Simulation summary

## PtP2O6F2 in P-3
HSE06 results
theoretical band gap Eg: 4.4 eV

## Zn2AuAg2 in C2/m
r2SCAN results
L*: 90
CIELAB red-green coordinate a*: 0.00
CIE b*: 15
chroma in the CIE L*a*b* colour space: 15